Task: estimate the DFT-r2SCAN result for neutral interstitial hydrogen (H(i)) in BaScIrO6 in P312 (27-atom simulation cell, with respect to the elemental phases).
Answer: E_f -1.83 eV

Task: estimate the DFT-r2SCAN result for the (110) surface of Cs4CrTe4 in I-42m (21.2 Å film).
Answer: VBM depth below vacuum 3.74 eV